MS1 gives Cs₂VI₃F (Immm) (uniaxial [010] strain of +1%) a total magnetic moment per atom of 0.43 Bohr magnetons per atom.